Si2H6 adsorbed on the Ir(211) surface with 1.6 preadsorbed acetylacetonate ligands per nm², 1.82 nm² cell, acac: acetylacetonate by rev-vdW-DF2 (remark: it may split as it lands; the layer has a lower arrangement that the search missed) => longest Si-H bond length in the adsorbate 1.50 angstrom, d(Si–Si) in the adsorbate 2.35 angstrom